Computed values

| Formula | Symmetry | Case | Theory | Remark | F 1s core-level binding energy shift relative to substitutional F on the O site in charge state +1 [eV] |
|---|---|---|---|---|---|
| monoclinic HfO2 | P2_1/c, No. 14 | (Ba_Hf–F_i) defect complex, charge -1, on the O site with 3 Hf at 2.04 to 2.14 Å, atom: F with 3 Hf at 2.15 to 2.67 Å, 6 O at 2.26 to 2.75 Å and 1 Ba at 2.42 Å, part of the defect | PBEsol ΔSCF on r2SCAN geometries | such values missed their lab check, which had only other elements | -1.14 |